Calculated properties

[r²SCAN] AlNOZn (space group Pmc21, No. 26): volume = 11 Å³/atom